Simulation summary

α-cristobalite SiO2(101) with 4.9 single silanols per nm², C atom (in a molecule with no bond to the surface; bonded to 3 H and Si; one of 6 alike) of intact adsorbed SiMe3(NHSiMe3), coverage 0.61 per nm² by r2SCAN ΔSCF on r2SCAN+rVV10 geometries (remark: its lab check passed, but had no case like this) => core-level C 1s binding energy (from the vacuum level of the adsorbate-free surface, calibrated to one measured line) 289.44 eV